DFT results

YScInN3 (yttrium scandium indium nitride) (Imm2) by r2SCAN+D3(BJ)-ATM → average electron effective mass 0.42 mₑ
Ge2Bi2Se5 (P-3m1) by r2SCAN+rVV10 → average electron effective mass 0.17 mₑ
24H-CdI2 (P3m1), 2D form, 2 layers by PBE+D3(BJ) → average electron effective mass 0.46 mₑ
Sn2ZrTiO6 (tin zirconium titanium oxide) (R3m) by revPBE+U → average electron effective mass 1.67 mₑ
Al6SbP2As3 (P31m) by DFT-PBE → average electron effective mass 0.16 mₑ
Au6SbAsS6 (R3) by DFT-PBEsol → average electron effective mass 0.29 mₑ
Sr2HfTiO6 (strontium hafnium titanium oxide) (I4/m) by DFT-PBE (remark: doubtful) → average electron effective mass 0.81 mₑ
Cu2AlBSe4 (I-4) by PBE+D3(BJ) → average electron effective mass 0.14 mₑ
BaSrTiSnO6 (Pmmm) by LAK (remark: doubtful) → average electron effective mass 1.80 mₑ
HfSSe (P2/m), 2D form, 2 layers by rev-vdW-DF2 → average electron effective mass 0.33 mₑ
Ba2ZrPbO6 (barium zirconium lead oxide) (Fm-3m) by DFT-PBE → average electron effective mass 0.37 mₑ
2H-WSSe (P63mc), 2D form, 1 layer by GLLB-SC → average electron effective mass 0.35 mₑ
BaSrHf2O6 (barium strontium hafnium oxide) (Fm-3m) by DFT-PBE → average electron effective mass 0.48 mₑ
Li2CdSiO4 (Pmn21) by DFT (LDA) → average electron effective mass 0.41 mₑ
H4MgZnO4 (C2/m) by DFT-r2SCAN → average electron effective mass 0.39 mₑ
Ba2CaZr3O9 (Amm2) by DFT-PBEsol → average electron effective mass 0.59 mₑ